Simulation summary

GaVF6 [R-3] by r²SCAN+rVV10 -> αV/3 at 300 K (r2SCAN, full QHA) 19.4 ppm/K, degree of cancellation of the positive thermal expansivity contribution by negative-γ phonon modes at T = 300 K (r2SCAN meta-GGA) 0.00 %
GdSbTe3 [R3m] by r²SCAN -> volumetric mass density 6.30 g cm⁻³, formation energy ΔEcp relative to the most competing phases 35 meV per atom, E_coh per atom 3.53 eV/atom
TaV5C4 [C2/m] by phonons alone in r²SCAN, at 300 K -> electron mean free path λ at 300 K (r2SCAN) 4.0 nm
TmScIn (11-20) [P6_3/mmc] by r²SCAN -> work function φ 3.64 eV
Rh7Sn [P4/mmm] by Ziman's formula (on r²SCAN's electron-phonon coupling, with PBEsol's spin-orbit correction) -> d ln ρe-ph/dT at T = 300 K (r2SCAN, SOC-corrected where applicable) 0.367 % per K
BaBi2Nb2O9 [I4/mmm] by HSEsol -> magnetization M 0.00 μB/atom
celestine (SrSO4) [Pnma] by r²SCAN+rVV10 -> magnetization M 0.00 μB/atom
Cr4AlB6 MAB phase (131) by r²SCAN -> E_surf 2.32 J m⁻²
BiMg2O2(AsO4) [Cmcm], (130) surface by r²SCAN -> E_surf 0.75 J m⁻²
Be2TeSe [I-42d] by HSE06 -> V/N 19.6 Å³/atom
In4AsSe3 [I4/mmm] by r²SCAN+rVV10 -> magnetization M 0.00 μB/atom
SrIr2Si2 [I4/mmm] by r²SCAN -> incompressibility 116 GPa
Be2SnGeAs4 [I-4], temperature: 900, carriers: electrons, doping: 19 by AMSET, without screening, in r²SCAN with spin-orbit coupling -> n-type Seebeck coefficient S (10¹⁹ cm⁻³, 900 K, AMSET) -437 μV K⁻¹
TaMnPd6 (111) [P4/mmm] by r²SCAN -> E_surf 1.98 J m⁻²
tetragonal Y2Ge2O7 by r²SCAN -> shear elastic modulus 61 GPa, modulus of elasticity 161 GPa
Cu3Mo2O9 [P-1] by r²SCAN+U -> shear elastic modulus 26 GPa, modulus of elasticity 65 GPa